Calculated properties

| Compound | Symmetry | Functional | Remark | Energy of mixing from CoNi3 and CoRu3 in the P4/mmm structure [meV/atom] |
|---|---|---|---|---|
| Co<sub>2</sub>Ni<sub>3</sub>Ru<sub>3</sub> | Immm, no. 71 | HSE06 | doubtful | -149.5 |